A B_Ga-V_N pair in GaN (charge +3, Cs symmetry, local vibrational mode: the 3rd highest of 9, mostly of atoms other than the defect's B) was studied in r2SCAN, where its harmonic wavenumber equals 815 cm-1.
Within PBEsol, monoclinic (P21/c) Hf0.5Zr0.5O2 with Sr on 6.25% of the cation sites and W on 6.25% of the cation sites (stress-free, one quasi-random Hf14Zr14Sr2W2O64 cell) (remark: not checked against measurements) is found to have an energy relative to the polar Pca21 phase of -37.1 meV per formula unit.
Within r2SCAN, zinc substituting for hafnium near the interface of amorphous HfO₂ on amorphous In₃GaZn₂O₈ (5.4 Å into the amorphous HfO2 from interface 1, at a site bonded to 6 O) (remark: one site in one model; involves a charge at which the stack's own anions bond to each other; the same calculation in HSE06 missed its lab check) is found to have an effective correlation energy U (charge -1) of -0.34 eV.
A surface Ti atom (bonded to 5 N, and to I of the adsorbate; 0.1 Å below the adsorbate-free surface's top heavy atom; one of 2 alike) beside the adsorbed product of the step SiH2I2 → SiH2I* + I* on clean (100) surface of TiN (coverage 0.86 per nm²) was studied in r2SCAN ΔSCF on r2SCAN+rVV10 geometries (remark: its lab check passed, but had no case like this; the program warned about the relaxation's electronic state; the product may have lower forms), where its core-level Ti 2p3/2 binding-energy shift (relative to the substrate's own line) equals 0.21 eV, its initial-state part of the Ti 2p3/2 shift (relative to the substrate's own line) equals 0.32 eV and its final-state (screening) part of the Ti 2p3/2 shift (relative to the substrate's own line) equals -0.11 eV.
An In atom (bonded to 5 O at 2.04 to 2.21 Å) in a-In–Ga–Zn–O with cation ratio In:Ga:Zn = 3:2:1 (defect-free, quenched sample 7) was studied in r2SCAN with semicore states (remark: such values missed their lab check, which had only other elements; a learned potential made the glass), where its quadrupole coupling C_Q of ¹¹⁵In equals 138 MHz.
Within r2SCAN, a Ti_In-V_In pair in bixbyite In₂O₃ (Ia3̄) (on the In site with 6 O neighbours at a mean 2.18 Å and the In site with 6 O neighbours at a mean 2.19 Å, net spin 2 μB at charge +2 and 1 μB at charge +1) (remark: the same atoms are lower as another defect; one charge would lose its carrier to a band) is found to have a mass-weighted displacement ΔQ between the charge states (+2/+1) of 2.04 amu^½ Å and a largest displacement of an atom between the charge states (+2/+1) of 0.12 Å.
the reaction Ru(acac)2(CO)2* → Ru(acac)(CO)2* + acac* on Al-terminated RuAl(100) precovered with 1.9 acac per nm² (1.61 nm² cell, acac: acetylacetonate) was studied in rev-vdW-DF2 (remark: this method missed its lab check on clean surfaces' barriers; the barrier may be far too high, as the path may not begin at the reactant's lowest pose; any barrier to entering the layer is left out), where its energy of the transition state relative to the gas-phase reactant equals -2.36 eV.
the second transition state in the aqueous cleavage of the Si-N bond of Si(NH2)2-NH in the ring Si(NH2)2NH(SiH2NH)3 (a cluster model of silicon nitride) by HF2⁻ (3 further explicit waters, etchant at 1 mol/L, associative path; at this point: 2 H transfers) was studied in B3LYP-D4/C-PCM, where its Si-N distance (bond to the leaving group) equals 1.874 Å and its magnitude of the imaginary frequency equals 891 cm-1.